Ir1 Sb2 Sc6 in P6̄2m, (101̄0)-oriented surface, film 13.2 angstroms in thickness / HSE06 (remark: doubtful: it includes the strain energy of another functional's geometry) / γ_surf: 0.95 J/m^2
MgBe2N2 in P-3m1, (10-11) surface, 13.6 Å film / PBEsol+D3 (remark: doubtful: it includes the strain energy of another functional's geometry) / γ_surf: 2.03 J/m^2
Ca1 O8 Ti2 W1 in C2/m, (100)-oriented surface, film 7.0 angstroms in thickness / optB86b-vdW (remark: doubtful: it includes the strain energy of another functional's geometry) / γ_surf: 0.62 J/m^2
Au1 Ga1 Sr4 in P4/mmm, (110)-oriented surface, film 8.2 angstroms in thickness / PET-OMat-S (machine-learned potential) / γ_surf: 0.36 J/m^2
Ga4 Pd1 Pt1 Sc2 in Amm2, (010)-oriented surface, film 4.2 angstroms in thickness / HSE06 (remark: doubtful: it includes the strain energy of another functional's geometry) / γ_surf: 1.49 J/m^2
NbW8 in I4/mmm, (100) surface, 14.3 Å film / PET-OMat-S (machine-learned potential) / γ_surf: 3.95 J/m^2
Ca2 Ga2 La1 Zn2 in R3̄m, (112̄0)-oriented surface, film 8.8 angstroms in thickness / r2SCAN / γ_surf: 1.03 J/m^2
Cd1 Hg2 S1 Te2 in Imm2, (100)-oriented surface, film 11.2 angstroms in thickness / rev-vdW-DF2 (remark: doubtful: it includes the strain energy of another functional's geometry) / γ_surf: 0.28 J/m^2
SrMg2Cu2Sn2 in R-3m, (10-11) surface, 11.5 Å film / r²SCAN+rVV10 (remark: doubtful: it includes the strain energy of another functional's geometry) / γ_surf: 1.33 J/m^2
N3 Sc2 Y1 in P4/nmm, (100)-oriented surface, film 8.2 angstroms in thickness / r2SCAN / γ_surf: 2.64 J/m^2
Hg3 Te5 Zn2 in R3m, (112̄0)-oriented surface, film 9.0 angstroms in thickness / HISS (remark: doubtful: it includes the strain energy of another functional's geometry) / γ_surf: 0.19 J/m^2
Mo1 Nb1 W4 in C2/m, (100)-oriented surface, film 3.9 angstroms in thickness / HSE06 (remark: doubtful: it includes the strain energy of another functional's geometry) / γ_surf: 3.72 J/m^2